{"compound": "monoclinic HLaO3Se", "space_group": "P2_1/m", "method": "DFT-PBEsol", "heat of formation [eV/atom]": -1.6}
{"compound": "rhombohedral Co3Ni2", "space_group": "R-3m", "method": "MACE-MPA-0 (machine-learned potential)", "heat of formation [eV/atom]": 0.0}
{"compound": "cubic LiNiSiY", "space_group": "F-43m", "method": "AM05", "heat of formation [eV/atom]": -0.6}
{"compound": "tetragonal Co3Ge4IrLa4", "space_group": "I-42m", "method": "BEEF-vdW", "remark": "doubtful: it includes the strain energy of another functional's geometry", "heat of formation [eV/atom]": -0.6}
{"compound": "tetragonal GeN4SiSr2", "space_group": "I-4", "method": "PET-OMAD-S+D3(BJ) (machine-learned potential)", "heat of formation [eV/atom]": -1.1}
{"compound": "monoclinic Cl2NbSe2", "space_group": "C2/m", "method": "optB88-vdW", "heat of formation [eV/atom]": -1.1}
{"compound": "cubic CoGaRe2", "space_group": "F-43m", "method": "WC", "remark": "doubtful: it includes the strain energy of another functional's geometry", "heat of formation [eV/atom]": 0.1}
{"compound": "TiAgBr6", "space_group": "P-1", "method": "DFT-PBEsol", "heat of formation [eV/atom]": -0.9}
{"compound": "triclinic GeMg2PSb3Si", "space_group": "P1", "method": "DFT-r2SCAN", "heat of formation [eV/atom]": -0.2}
{"compound": "tetragonal Au3BiS4", "space_group": "I-42m", "method": "DFT-HSE06", "heat of formation [eV/atom]": 0.1}
{"compound": "orthorhombic Ba2F6Pb", "space_group": "Immm", "method": "MS0", "heat of formation [eV/atom]": -3.4}
{"compound": "rhombohedral AlGaN5Sc3", "space_group": "R3m", "method": "DFT-PBEsol", "heat of formation [eV/atom]": -1.5}